DFT results

Compound  Space group  System  Functional  Remark  Result
tetragonal AlNaS<sub>4</sub>Zn<sub>2</sub>  #121  -  LDA  doubtful: it includes the strain energy of another functional's geometry  ΔE<sub>f</sub> -1.04 eV/atom
cubic AgCs<sub>2</sub>F<sub>6</sub>Rh  #225  -  PBEsol  doubtful  static dielectric constant 7.7
GdGa3O6  R3  -  r²SCAN  -  highest spin magnetic moment among all atomic sites 6.898 Bohr magnetons
monoclinic AgCu<sub>3</sub>Fr<sub>2</sub>Rb<sub>2</sub>Te<sub>4</sub>  #8  -  HSE06  -  ΔE<sub>f</sub> -0.72 eV/atom
tetragonal Al<sub>3</sub>Rh<sub>2</sub>Ru  #123  -  HSE06  -  volume per atom 13.1 Å^3/atom
hexagonal Br<sub>2</sub>IK  #194  -  r²SCAN  without LO-TO splitting  top zone-centre optical mode 204 cm^-1
TaAu2  P6/mmm  -  WC  -  average DOS within approximately ±0.2 eV of the Fermi level 0.324 states/eV per atom; average Fermi velocity 6.291 10⁵ m/s
tetragonal BeMgS<sub>4</sub>Zn<sub>2</sub>  #111  -1.5% biaxial strain in the (100) plane  r²SCAN  -  wavenumber of the lowest-lying optical phonon at the Brillouin zone centre (negative if imaginary) 93.98 cm^-1; orientationally averaged electronic relative permittivity ε<sub>r</sub>,∞ 4.899; n<sub>∞</sub> (orientational average) 2.213
orthorhombic AgTe<sub>2</sub>Y  #25  -  optB88-vdW  -  volume per atom 28.8 Å^3/atom
tetragonal Cd<sub>2</sub>GeSe<sub>4</sub>  #121  -  PBEsol  -  effective mass of electrons 0.15 m0
trigonal C<sub>6</sub>Hf<sub>2</sub>MoTa<sub>3</sub>  #164  -  SevenNet-l3i5 (machine-learned potential)  -  ΔE<sub>f</sub> -0.67 eV/atom
rhombohedral AlLaNiPt  #160  -  PBEsol  without LO-TO splitting  top zone-centre optical mode 337 cm^-1
trigonal AsGaInSb  #156  +0.75% biaxial strain in the (11-20) plane  PBEsol  -  computed band gap 0.00 eV
monoclinic CuLi<sub>5</sub>O<sub>4</sub>  #12  -1.5% biaxial strain in the (100) plane, other dimensions held  sX-LDA  -  computed band gap 2.89 eV
Sc2MnOs2Sn  P-3m1  -  r2SCAN+rVV10  -  average DOS within approximately ±0.2 eV of the Fermi level 0.262 states/eV per atom; spin polarization near E<sub>F</sub> 13.12 %; highest spin magnetic moment among all atomic sites 3.795 Bohr magnetons
hexagonal AuPbPr  #186  -  r²SCAN  doubtful: the cell isn't fully relaxed  magnetic moment per atom 0.73 μB/atom
TlF  P4/nmm  at 2 GPa  LDA  -  computed band gap 2.27 eV
monoclinic AlGa<sub>2</sub>Te<sub>3</sub>  #12  -  rVV10  -  hole effective mass (harmonic mean over directions) 0.357 m0; G<sub>VRH</sub> 14.01 GPa; isotropic Young's modulus in the Voigt–Reuss–Hill (VRH) scheme 35.40 GPa; polycrystalline Poisson's ratio ν (Hill average) 0.263
cubic Au<sub>4</sub>LaZn  #216  -  PET-OMAD-S (machine-learned potential)  -  v<sub>L</sub> (polycrystal) 3.099 km s⁻¹; transverse sound velocity v<sub>t</sub> of the polycrystalline aggregate 1.110 km s⁻¹; Debye temperature derived from elastic moduli 138.7 K
cubic ordered MgS<sub>0.25</sub>Se<sub>0.75</sub>  #221  -1.5% uniaxial strain along [001], other dimensions held  HSE06  -  computed direct band gap 2.799 eV
orthorhombic BiO<sub>3</sub>Sb  #33  -  r²SCAN  without LO-TO splitting  top zone-centre optical mode 668 cm^-1
ordered GeS₀.₂₅Se₀.₂₅Te₀.₅  R3m  at p = 6 GPa  r²SCAN  -  wavenumber of the lowest-lying optical phonon at the Brillouin zone centre (negative if imaginary) 47.84 cm^-1
orthorhombic ordered Hf<sub>0.25</sub>Zr<sub>0.75</sub>Pt<sub>2</sub>  #71  -  HSE06  -  computed band gap 0.00 eV
GaPOSeS2  P1  -  r²SCAN  -  average distance d<sub>avg</sub> from Se to the 2 nearest atoms 2.297 Å
orthorhombic Al<sub>4</sub>As<sub>4</sub>InSb  #44  +1% biaxial strain in the (001) plane  r²SCAN  -  volume per atom 25.4 Å^3/atom
Sc2Se2Te  Immm  -  PET-OMat-S (machine-learned potential)  -  volume per atom 27.2 Å^3/atom
damiaoite (In<sub>2</sub>Pt)  -  +4.5% shear strain between [110] and [001]  r²SCAN  without LO-TO splitting  top zone-centre optical mode 142 cm^-1
rhombohedral Ga<sub>3</sub>InP<sub>3</sub>Sb  #160  -  TM  -  average DOS within approximately ±0.2 eV of the Fermi level 0.144 states/eV per atom
SbRhF6  R-3  -  HSE06  doubtful: it relaxed to a cell whose proportions differ from the given one's by over 8%  ΔE<sub>f</sub> -2.03 eV/atom
tetragonal Ag<sub>2</sub>SiTe<sub>4</sub>Zn  #121  -  PET-OMat-S+D3(BJ) (machine-learned potential)  without LO-TO splitting  top zone-centre optical mode 342 cm^-1
tetragonal Ag<sub>3</sub>GaMg<sub>4</sub>  #123  -  PBEsol  without LO-TO splitting  top zone-centre optical mode 255 cm^-1
rhombohedral CGaMo<sub>2</sub>  #160  -  PBEsol  -  elastic stiffness constant C<sub>13</sub> 164.8 GPa; elastic stiffness constant C<sub>33</sub> 357.2 GPa; elastic stiffness constant C<sub>44</sub> 145.2 GPa; isotropically averaged Drude plasma energy 5.072 eV; in-plane Drude plasma frequency 5.738 eV; c-axis Drude plasma frequency 3.365 eV